Within r2SCAN+rVV10//rev-vdW-DF2, the reaction AlH3(N(CH3)3)* → AlH3* + N(CH3)3* on Al-terminated θ-CuAl2(001) precovered with 2.2 acac per nm² (1.83 nm² cell, acac: acetylacetonate) (remark: the same calculation in rev-vdW-DF2 missed its lab check on clean surfaces' barriers; the layer has a lower arrangement that the search missed; the surface itself rearranges; the layer rearranges into a higher form than its reference, and a lower one may exist; only an estimate, as no saddle converged; the clean surface's cell may differ in width) is found to have a ΔE_a,app (covered − clean), with gas-phase reference states of 0.67 eV.
Within r2SCAN+rVV10//rev-vdW-DF2, the surface reaction HCOOH_ads → COOH_ads + H_ads on Mo(110) with 10.7 × 10¹⁴ cm⁻² of preadsorbed O (1.12 nm² cell) (remark: the same calculation in rev-vdW-DF2 missed its lab check on clean surfaces' barriers; the layer has a lower arrangement that the search missed; the barrier may be far too high, as the path may not begin at the reactant's lowest pose; counts from the reactant's rearranged layer; the top may be too high, as its layer is in a higher form than the reactant's) is found to have a ΔE_a,app (covered − clean), with gas-phase reference states of 0.91 eV.
Within rev-vdW-DF2, the dissociation of adsorbed O2 into 2 O adatoms on Ru(10-15) with C2H5 preadsorbed at 5.9 nm⁻² (1.35 nm² cell) (remark: this method missed its lab check on clean surfaces' barriers; the layer has a lower arrangement that the search missed; the layer rearranges into a higher form than its reference, and a lower one may exist; the search may have missed a lower arrangement of the layer) is found to have a ΔE_a,app (covered − clean), with gas-phase reference states of 0.81 eV.
Within RPBE//rev-vdW-DF2, Rh(CH2CHCH2)3(a) → Rh(CH2CHCH2)2(a) + CH2CHCH2(a) on Rh(111) precovered with 3.8 × 10¹⁴ NH/cm² (1.57 nm² cell) (remark: the clean surface was searched harder than the layer; only an estimate, as no saddle converged; it binds differently on the clean surface; the clean surface's value is doubtful) is found to have a ΔE_a,app (covered − clean), with gas-phase reference states of 0.36 eV.